First-principles data

Calculations on Cd2STe (#31) with HSE yield a lowest Γ-point phonon frequency excluding acoustic modes (imaginary reported as negative) of 35.62 cm-1.